First-principles data

Within r2SCAN molecular dynamics, the recoil ejection of SiF from the surface of H-terminated Si(111) (initially one H per surface Si) with 5.2 H atoms per nm² replaced by F (kick along the outward normal to the group SiF as a whole, which has 3 Si-Si bonds to the surface and whose Si lies 1.62 Å below the highest atom, 1.15 nm² cell at 0 K, one trajectory after a recoil of 7.459 eV) is found to have a net rise of the SiF over the first 146.8 fs of 3.52 Å.